Calculated properties

Crystal & Space group & Functional & Hole effective mass (harmonic mean over directions) [m₀] \\
\hline
rhombohedral In2Al5P4As3 & R3m, rhombohedral & AM05 & 0.245 \\